| Compound | Space group | Case | Theory | Computed VBM–CBM gap [eV] | experiment |
|---|---|---|---|---|---|
| BaCaIrAgN | Imma | -1% biaxial strain in the (001) plane | HISS+SOC | 0.00 | - |
| Be₂Cd₂SeTe₃ | Fmm2 | - | MVS | 2.66 | - |
| Cu2CdSiSe4 | Pmn21 | - | SCAN0 | 2.45 | - |
| ZnTiN2 | P3m1 | - | HSE06 | 2.15 | - |
| Cd₄S₆SeZn₃ | R3m | - | r2SCAN+D3(BJ) | 1.24 | - |
| ordered W₀.₂₅Mo₀.₇₅S₂ | P6̄m2 | - | HSE06+D3(BJ) | 1.21 | - |
| Pd₅Ti₃ | P4/mmm | (110) plane strained biaxially by +1.6% | HSE12s | 0.00 | - |
| CsAcF4 | P4/mmm | +3% uniaxial strain along [001] | HSEsol | 7.80 | - |
| 211 MAX phase vanadium aluminum carbide | - | +4.5% uniaxial deformation along [11̄00] | HISS | 0.00 | unstrained V2AlC (MAX phase, P63/mmc): band gap 0 eV (a metal, no gap) |
| O₂SSe₅Si₄ | C2 | - | DD-r2SCANH | 4.23 | - |
| wurtzite boron phosphide | - | - | evGW0@PBEsol | 1.78 | BP (zinc blende, F-43m): band gap 2.0 eV |
| MgS₂Se₂Zn₃ | R3m | +1% [0001] uniaxial strain, lateral dimensions fixed | M06-HF | 7.66 | - |
| BaGa₃In | I4̄m2 | - | r2SCAN-L | 0.00 | - |
| Al₆BP₇ | R3m | - | r2SCAN | 1.31 | - |
| ordered Si₀.₅Ge₀.₅ | Pmma | ε_biax = +4.5% in the (010) plane, all other strains zero | HSE06 | 0.39 | Si0.5Ge0.5 (alloy, amorphous): optical gap 1.43 eV (film, hydrogenated a-Si,Ge:H, about 50 at.% Ge, magnetron sputtered, Tauc plot) |
| AgGa₄InS₂Se₄Te₂ | P2 | - | HSE06 | 1.37 | - |